Computed values

* H5Na2O6Sb (P-1): r2SCAN calculated band gap 4.13 eV
* FSY (R-3m): HSE06 calculated band gap 3.39 eV
* Co7Ge6Hf4 (Im-3m): r2SCAN calculated band gap 0.00 eV
* Li2PdSe2 (Cmc21): r2SCAN calculated band gap 0.69 eV